First-principles data

With HSE06 ΔSCF on r2SCAN geometries, we obtain for Pt on Sn's site in rutile SnO2 (P42/mnm) (charge 0, atom: O with 1 Pt at 2.03 Å and 2 Sn at 2.07 Å, 2.0 Å from the defect) (remark: such values missed their lab check) an O 1s binding energy shift with respect to the pristine bulk of 0.10 eV.

Calculations on the (C_O–H_i) defect complex in sapphire (aluminium oxide) (charge +1, atom: O with 1 C at 1.71 Å and 3 Al at 1.84 to 2.04 Å, 1.7 Å from the defect) with PBEsol ΔSCF on r2SCAN geometries (remark: such values missed their lab check) yield an O 1s binding energy shift with respect to the pristine bulk of 1.37 eV.

Calculations on an O atom (bonded to 1 Al at 1.96 Å, 2 Hf at 2.12 to 2.16 Å and 1 Ti at 2.54 Å; 1.8 Å into the amorphous HfO2 from the electrode's outer plane) in a stack of amorphous HfO2 film with Ti3AlC(001) top and bottom electrodes with r2SCAN ΔSCF (remark: atoms' shifts narrowly missed their lab check; one small model of the interface; the stack's own moments are left out; the shift's zero is unsure by a few tenths of an eV) yield an O 1s core-electron binding energy shift (ΔCEBE), zeroed at the mean for amorphous HfO2 lying 3 to 5.5 Å from the metal of -0.27 eV.

With HSE06 ΔSCF on r2SCAN geometries, we obtain for a random atom in a-InGaZnO4 (low density, 4.75 g/cc) (non-defective) (remark: not checked against measurements; a learned potential made the glass) a mean O 1s binding-energy shift of the 7 sites coordinated by 2 Ga and 1 Zn, referenced to the mean for O in the defect-free film of 0.36 eV, a mean O 1s binding-energy shift of the 9 sites coordinated by 2 In and 1 Ga, referenced to the mean for O in the defect-free film of -0.19 eV, a ΔEB(O 1s) relative to the O average in the defect-free film (mean of the 3 sites coordinated to 2 In, 1 Ga and 1 Zn) of 0.13 eV, a mean O 1s binding-energy shift of the 4 sites coordinated by 2 In and 1 Zn, referenced to the mean for O in the defect-free film of -0.59 eV, a mean O 1s binding-energy shift of the 6 sites coordinated by 1 In and 2 Ga, referenced to the mean for O in the defect-free film of 0.42 eV and a ΔEB(O 1s) relative to the O average in the defect-free film (mean of the 14 sites coordinated to 1 In, 1 Ga and 1 Zn) of -0.13 eV.

With HSE06 ΔSCF, we obtain for an O atom (bonded to 3 Al at 1.75 to 1.88 Å; 4.2 Å from the defect's centre; 5.3 Å into the amorphous Al2O3 from the interface) at interstitial H (charge +1; 5.1 Å into the amorphous Al2O3 from the interface) in a stack of a-Al2O3 on a-SiO2 (remark: atoms' shifts narrowly missed their lab check; one small model of the interface; includes a wider rearrangement of the stack) an O 1s chemical shift from the average binding energy in the bulk-like region of the amorphous Al2O3 in the absence of the defect of 0.97 eV.

With HSE06 ΔSCF, we obtain for an O atom (bonded to 2 Si at 1.59 to 1.65 Å with an angle of 163°; 1.6 Å from the defect's centre; 0.3 Å into the amorphous SiO2 from the interface) at a Si dangling bond (backed by two Si and one O) (charge +1; 1.0 Å into the Si from the interface) in a stack of SiO2 on Si(001) under 1.5% biaxial compression (remark: atoms' shifts narrowly missed their lab check; one small model of the interface) an O 1s chemical shift from the average binding energy in the bulk-like region of the amorphous SiO2 in the absence of the defect of -0.09 eV.

With PBEsol ΔSCF on HSE06 geometries, we obtain for an O atom (bonded to 3 Hf at 2.05 to 2.26 Å; 4.9 Å into the amorphous HfO2 from the SiO2/HfO2 interface nearest the channel's lower face) in a stack of HfO2/SiO2 on Si(001) (model 2) (remark: atoms' shifts narrowly missed their lab check; one small model of the interface; a final state kept from drawing electrons into an empty level; includes this model's interface dipole) an O 1s BE shift (vs. mean line inside the a-SiO2 on top of the channel) of -1.93 eV, an O 1s binding energy shift due to initial-state effects, relative to the line averaged over the interior of the amorphous SiO2 film on the channel's upper side of -0.62 eV and a core-hole relaxation part of the O 1s chemical shift with respect to the interior average of the amorphous SiO2 on the channel's upper surface of -1.31 eV.

With HSE06 ΔSCF on r2SCAN geometries, we obtain for Sn on Y's site in cubic Y2O3 (Ia-3) (charge +1, on the Y site with 6 O at 2.28 Å, atom: O with 1 Sn at 2.12 Å and 3 Y at 2.30 to 2.38 Å, 2.1 Å from the defect) (remark: such values missed their lab check) an O 1s binding energy shift with respect to the pristine bulk of 0.62 eV.

With LAK ΔSCF on r2SCAN geometries, we obtain for an O atom (neighbours Zn at 2.08 Å (which has 4 O), In at 2.09 Å (6 O), In at 2.11 Å (5 O), In at 2.21 Å (6 O)) in a-In–Ga–Zn–O with cation ratio In:Ga:Zn = 4:1:1 (melt-quench model no. 3, without defects) (remark: not checked against measurements; a learned potential made the glass) an O 1s core-level binding energy shift relative to the O average in the defect-free film of 0.12 eV.

With PBEsol ΔSCF on HSE06 geometries, we obtain for an O atom (bonded to 2 Si at 1.59 to 1.63 Å with an angle of 127°; 1.6 Å from the defect's centre; 2.8 Å into the amorphous SiO2 from the interface at the Si face (0001) of 4H-SiC) at a Si dangling bond (backed by three O) (charge +1; 4.3 Å into the amorphous SiO2 from the interface at the Si face (0001) of 4H-SiC) in a stack of SiO2 on polar 4H-SiC surfaces (remark: atoms' shifts narrowly missed their lab check; one small model of the interface) an O 1s core-level shift relative to the same atom in the defect-free structure of 1.49 eV, an O 1s chemical shift due to initial-state effects, relative to the same atom in the defect-free system of 1.41 eV and a final-state relaxation contribution to the O 1s BE shift vs. the same atom with no defect of 0.08 eV.

With LAK ΔSCF on r2SCAN geometries, we obtain for an O atom (of a hydroxyl; neighbours In at 2.10 Å (which has 5 O), In at 2.23 Å (5 O), In at 2.30 Å (5 O); H at 0.974 Å; 0.97 Å from the defect) at interstitial H (charge -1; as a hydroxyl; nearest metals In at 2.4 Å, In at 2.7 Å, In at 2.7 Å, In at 2.7 Å and In at 2.8 Å) in amorphous In-Zn oxide (In:Zn = 5:1) (remark: a learned potential made the glass; it may ionize in a larger cell; metals trap two of the electrons, and in HSE06 such forms are almost never as stable as charge +1; without the cell's charged background, about 0.2 eV higher per unit of positive charge) an O 1s core-level binding energy shift relative to the O average in the defect-free film of 1.46 eV.

With r2SCAN ΔSCF, we obtain for an O atom (of a hydroxyl; neighbours Ga at 1.93 Å (which has 4 O), Zn at 2.05 Å (4 O), In at 2.24 Å (6 O); H at 0.980 Å; 0.98 Å from the defect) at interstitial H (charge +1; as a hydroxyl; nearest metals Ga at 2.4 Å, Zn at 2.6 Å, In at 2.7 Å, Ga at 2.8 Å and In at 2.9 Å) in amorphous In-Ga-Zn oxide (In:Ga:Zn = 2:2:1) (remark: a learned potential made the glass; without the cell's charged background, about 0.2 eV higher per unit of positive charge) an O 1s core-level binding energy shift relative to the O average in the defect-free film of 1.98 eV.

Calculations on an O atom (of a hydroxyl; neighbours Ga at 1.94 Å (which has 4 O), Zn at 2.05 Å (4 O), Zn at 2.21 Å (5 O); H at 0.998 Å; 1.0 Å from the defect) at interstitial H (charge +1; as a hydroxyl; nearest metals Ga at 2.4 Å, Zn at 2.5 Å, Zn at 2.6 Å, Zn at 2.8 Å and Ga at 2.9 Å) in a-In–Ga–Zn–O with cation ratio In:Ga:Zn = 1:1:2 with LAK ΔSCF on r2SCAN geometries (remark: a learned potential made the glass; without the cell's charged background, about 0.2 eV higher per unit of positive charge) yield an O 1s core-level binding energy shift relative to the O average in the defect-free film of 1.93 eV.

With r2SCAN ΔSCF on HSE06 geometries, we obtain for an O atom (bonded to 3 Hf at 2.02 to 2.21 Å; 2.0 Å from the defect's centre; 3.5 Å into the amorphous HfO2 from the interface) at an O vacancy (charge 0; 2.7 Å into the amorphous HfO2 from the interface) in a stack of a-HfO2 on a-SiO2 (remark: atoms' shifts narrowly missed their lab check; one small model of the interface) an O 1s core-level shift relative to the same atom in the defect-free structure of 0.12 eV.

Calculations on an O atom (bonded to 4 In at 2.13 to 2.24 Å; 7.5 Å into the bixbyite In2O3 from the interface) in a stack of amorphous Al2O3 on bixbyite In2O3(001) with r2SCAN ΔSCF on HSE06 geometries (remark: atoms' shifts narrowly missed their lab check; one small model of the interface) yield a core-level O 1s binding-energy shift (relative to the mean line inside the bixbyite In2O3) of -0.06 eV.

With PBEsol ΔSCF on r2SCAN geometries, we obtain for the (Al_Si–As_Si) defect complex in alpha-quartz silicon dioxide (charge 0, atom: O with 1 As at 1.64 Å and 1 Al at 1.81 Å, 1.6 Å from the defect) (remark: such values missed their lab check) an O 1s binding energy shift with respect to the pristine bulk of 0.19 eV.

With PBEsol ΔSCF on HSE06 geometries, we obtain for an O atom (bonded to 3 Al at 1.79 to 2.02 Å; 2.0 Å from the defect's centre; 4.1 Å into the amorphous Al2O3 from the interface at the Ga face (0001) of Al0.25Ga0.75N) at an O vacancy (charge 0; 4.8 Å into the amorphous Al2O3 from the interface at the Ga face (0001) of Al0.25Ga0.75N) in a stack of Al2O3 on (0001)-oriented Al0.25Ga0.75N (remark: atoms' shifts narrowly missed their lab check; one small model of the interface; the glass has partly ordered; atoms move off their sites) an O 1s core-level shift relative to the same atom in the defect-free structure of 0.65 eV, an O 1s chemical shift due to initial-state effects, relative to the same atom in the defect-free system of 0.89 eV and a final-state relaxation contribution to the O 1s BE shift vs. the same atom with no defect of -0.24 eV.

Calculations on the (Si_Zr–H_i) defect complex in monoclinic zirconium oxide (P2_1/c) (charge -1, atom: O with 1 Si at 1.63 Å and 2 Zr at 2.12 to 2.22 Å, 1.6 Å from the defect) with HSE06 ΔSCF on r2SCAN geometries (remark: such values missed their lab check) yield a ΔEB(O 1s) relative to the same site in the perfect lattice of 0.97 eV and an O 1s core-level binding energy shift relative to the average over O sites in the perfect crystal of 0.72 eV.

Calculations on the (V_Ga–V_O) defect complex in β-gallia (C2/m) (charge -1, on the Ga site with 4 O at 1.84 to 1.87 Å, the Ga site with 4 O at 1.84 to 1.87 Å, the O site with 3 Ga at 1.84 to 1.94 Å and the Ga site with 4 O at 1.84 to 1.87 Å, atom: O with 3 Ga at 1.89 to 1.94 Å, 2.0 Å from the defect) with PBEsol ΔSCF on r2SCAN geometries (remark: such values missed their lab check) yield a ΔEB(O 1s) relative to the same site in the perfect lattice of -1.56 eV and an O 1s core-level binding energy shift relative to the average over O sites in the perfect crystal of -1.45 eV.

With PBEsol ΔSCF on r2SCAN geometries, we obtain for an O atom (bonded to 3 Hf at 1.99 to 2.15 Å; 2.6 Å from the defect's centre; 4.1 Å into the monoclinic HfO2(010) from the electrode's outer plane) at interstitial N (2.1 Å into the monoclinic HfO2(010) from the electrode's outer plane) in a stack of monoclinic HfO2(010) between TiN(001) electrodes (remark: atoms' shifts narrowly missed their lab check; one small model of the interface; the stack has a lower, rebuilt form; includes a wider rearrangement of the stack; atoms move off their sites; the shift's zero is unsure by a few tenths of an eV) a ΔEB(O 1s) with respect to the mean EB 3 to 5.5 Å from the metal in monoclinic HfO2(010) without the defect of -0.40 eV, an initial-state term of ΔEB(O 1s) relative to the mean EB at 3–5.5 Å from the metal in defect-free monoclinic HfO2(010) of -0.29 eV and an O 1s ΔBE, final-state part (ref. mean line 3–5.5 Å from the metal in defect-free m-HfO2(010)) of -0.11 eV.

With r2SCAN ΔSCF, we obtain for an O atom (neighbours In at 1.97 Å (which has 5 O), In at 2.08 Å (6 O), In at 2.12 Å (6 O); 3.8 Å from the defect) at an O vacancy (charge +2; the missing O was bonded to 3 In and 1 Zn; nearest metals In at 2.1 Å, Zn at 2.5 Å, In at 2.6 Å, In at 2.6 Å and In at 3.5 Å) in In-Zn-O in the amorphous phase (In:Zn at. ratio 1:1) (remark: not checked against measurements; a learned potential made the glass; includes a lasting rearrangement of the glass; without the cell's charged background, about 0.2 eV higher per unit of positive charge) an O 1s core-level binding energy shift relative to the O average in the defect-free film of -0.28 eV.

With HSE06 ΔSCF on r2SCAN geometries, we obtain for an O atom (neighbours Zn at 1.98 Å (which has 4 O), Zn at 1.98 Å (4 O), Zn at 2.04 Å (4 O), In at 2.09 Å (5 O); 3.14 Å from the defect) at an O vacancy holding one H (charge +1; as H on metal; the missing O was bonded to 1 In, 1 Ga and 1 Zn; nearest metals Zn at 1.8 Å, Ga at 2.0 Å, In at 2.7 Å, Zn at 3.3 Å and Zn at 3.4 Å) in amorphous In-Ga-Zn oxide (In:Ga:Zn = 5:1:6) (remark: not checked against measurements; a learned potential made the glass; without the cell's charged background, about 0.2 eV higher per unit of positive charge) an O 1s core-level binding energy shift relative to the O average in the defect-free film of 0.03 eV.

Calculations on an O atom (of a hydroxyl; neighbours Ga at 1.93 Å (which has 4 O), In at 2.23 Å (6 O); H at 0.980 Å; 0.98 Å from the defect) at interstitial H (charge +1; as a hydroxyl; nearest metals Ga at 2.5 Å, In at 2.7 Å, Ga at 2.9 Å, Ga at 3.2 Å and In at 3.2 Å) in amorphous In-Ga oxide (In:Ga = 3:1) with HSE06 ΔSCF on r2SCAN geometries (remark: a learned potential made the glass; without the cell's charged background, about 0.2 eV higher per unit of positive charge) yield an O 1s core-level binding energy shift relative to the O average in the defect-free film of 2.12 eV.

Calculations on an O atom (neighbours Zn at 2.05 Å (which has 4 O), Ga at 2.08 Å (4 O), In at 2.16 Å (6 O), In at 2.19 Å (6 O); 3.81 Å from the defect) at interstitial H (charge -1; as H on metal; nearest metals Ga at 1.8 Å, In at 2.1 Å, Zn at 2.6 Å, Zn at 2.7 Å and In at 3.0 Å) in a-In–Ga–Zn–O with cation ratio In:Ga:Zn = 2:1:1 with HSE06 ΔSCF on r2SCAN geometries (remark: not checked against measurements; a learned potential made the glass; usually not the lowest form at this charge; without the cell's charged background, about 0.2 eV higher per unit of positive charge) yield an O 1s core-level binding energy shift relative to the O average in the defect-free film of -0.28 eV.

With r2SCAN ΔSCF, we obtain for a random atom in In-Zn-O in the amorphous phase (In:Zn at. ratio 1:2) (non-defective) (remark: not checked against measurements; a learned potential made the glass) a highest of 16 site-resolved oxygen 1s binding-energy shifts, with the oxygen mean in the defect-free film taken as zero of 0.49 eV, a 1-standard-deviation spread of the O 1s XPS chemical shift over 16 sites of 0.28 eV, a mean O 1s binding-energy shift of the 3 sites coordinated by 2 In and 2 Zn, referenced to the mean for O in the defect-free film of -0.01 eV, a mean O 1s binding-energy shift of the 3 sites coordinated by 3 In and 1 Zn, referenced to the mean for O in the defect-free film of 0.08 eV, a mean O 1s binding-energy shift of the 4 sites coordinated by 1 In and 3 Zn, referenced to the mean for O in the defect-free film of 0.06 eV and a Zn 2p BE shift vs. the defect-free film's Zn mean (average of 4 sites) of 0.24 eV.

With HSE06 ΔSCF, we obtain for an O atom (bonded to 1 Si at 1.62 Å and 1 In at 2.09 Å with an angle of 125°; 0.8 Å into the amorphous InGaZnO4 from the interface) in a stack of amorphous SiO2 on amorphous InGaZnO4 (remark: atoms' shifts narrowly missed their lab check; one small model of the interface) an O 1s XPS peak shift towards higher binding energy from the average position inside the amorphous InGaZnO4 of 0.42 eV.

With LAK ΔSCF on r2SCAN geometries, we obtain for an O atom (neighbours Ga at 1.83 Å (which has 4 O), In at 2.16 Å (5 O), In at 2.30 Å (5 O), In at 2.55 Å (4 O); 2.75 Å from the defect) at an O vacancy holding one H (charge -1; as H on metal; the missing O was bonded to 2 In, 1 Ga and 1 Zn; nearest metals Ga at 1.8 Å, In at 1.9 Å, Zn at 2.6 Å, In at 3.0 Å and Ga at 3.6 Å) in a-In–Ga–Zn–O with cation ratio In:Ga:Zn = 1:3:2 (remark: not checked against measurements; a learned potential made the glass; it may ionize in a larger cell; metals trap two of the electrons, and in HSE06 such forms are almost never as stable as charge +1; without the cell's charged background, about 0.2 eV higher per unit of positive charge) an O 1s core-level binding energy shift relative to the O average in the defect-free film of 0.39 eV.

With LAK ΔSCF on r2SCAN geometries, we obtain for an O atom (neighbours Ga at 1.84 Å (which has 4 O), Ga at 1.84 Å (4 O), In at 2.20 Å (6 O)) in amorphous In-Ga-Zn oxide (In:Ga:Zn = 4:2:3) (defect-free, quenched sample 3) (remark: not checked against measurements; a learned potential made the glass) an O 1s core-level binding energy shift relative to the O average in the defect-free film of 0.36 eV.

Calculations on an O atom (in C5MoO5; bonded to C; 3.4 Å above the adsorbate-free surface's top heavy atom) of reacted Mo(CO)6 (split into C5MoO5 (on Mo and O) and CO (on Mo)) on O-covered Mo(110) (0.50 ML, threefold sites, 2×1) (adsorption density 0.89 nm⁻²) with RPBE ΔSCF on r2SCAN+rVV10 geometries (remark: not checked against measurements; other products may be lower) yield an O 1s binding energy plus the adsorbate-free surface's work function, minus the 1s binding energy of O bonded to C in gaseous hexacarbonylmolybdenum of -2.12 eV.

Calculations on an O atom (of a hydroxyl; neighbours Zn at 1.98 Å (which has 4 O), Zn at 2.02 Å (4 O), Zn at 2.06 Å (4 O); H at 0.970 Å; 0.97 Å from the defect) at interstitial H (charge -1; as a hydroxyl; nearest metals Zn at 2.5 Å, Zn at 2.5 Å, Zn at 2.6 Å, Zn at 2.6 Å and Zn at 3.1 Å) in Ga-Zn-O in the amorphous phase (Ga:Zn at. ratio 1:5) with LAK ΔSCF on r2SCAN geometries (remark: a learned potential made the glass; metals trap two of the electrons, and in HSE06 such forms are almost never as stable as charge +1; includes a lasting rearrangement of the glass; without the cell's charged background, about 0.2 eV higher per unit of positive charge) yield an O 1s core-level binding energy shift relative to the O average in the defect-free film of 2.05 eV.

Calculations on an O atom (bonded to C and Si; one of 2 alike) of intact adsorbed Si(OEt)4 on bare Ir(111) (coverage 0.98 per nm²) with r2SCAN ΔSCF on r2SCAN+rVV10 geometries (remark: not checked against measurements) yield a core-level O 1s binding-energy shift (relative to O bonded to C and Si in gaseous Si(OEt)4, after adding the adsorbate-free surface's work function) of 0.18 eV, an initial-state part of the O 1s shift (relative to O bonded to C and Si in gaseous Si(OEt)4, after adding the adsorbate-free surface's work function) of 1.76 eV and a final-state (screening) part of the O 1s shift (relative to O bonded to C and Si in gaseous Si(OEt)4, after adding the adsorbate-free surface's work function) of -1.58 eV.

Calculations on an O atom (bonded to 3 Hf at 2.15 to 2.31 Å; 0.0 Å from the defect's centre; 2.0 Å into the amorphous HfO2 from the interface) at an O dangling bond (backed by three Hf) (charge -1; 2.0 Å into the amorphous HfO2 from the interface) in a stack of amorphous HfO2 on monolayer WS2 with PBEsol ΔSCF on HSE06+D3(BJ) geometries (remark: atoms' shifts narrowly missed their lab check; one small model of the interface) yield an O 1s chemical shift from the average binding energy in the bulk-like region of the amorphous HfO2 in the absence of the defect of -0.67 eV, an O 1s core-level shift in the initial-state approximation, relative to the average for atoms inside the amorphous HfO2 in the absence of the defect of -0.44 eV and a final-state contribution to the O 1s core-level shift relative to the mean line inside defect-free amorphous HfO2 of -0.23 eV.